- 4H-SiC, C_Si–O_C pair, 4H polytype, charge +1, spin 1/2, on the hexagonal site of C and the quasi-cubic site of Si, about Cs symmetry, nucleus: Si with 4 C at 1.88 to 1.91 Å, 2.68 Å from the atom with the most spin: HSE06 (remark: the isotropic part lacks core polarization) ²⁹Si isotropic hyperfine coupling constant -58.2 MHz, axial spin-dipolar term b of the ²⁹Si A-tensor (A∥ = a_iso + 2b) -4.15 MHz